Formula  Symmetry  Method  Formation energy [eV/atom]
InGaAl2N4  P-42m  rev-vdW-DF2  -0.86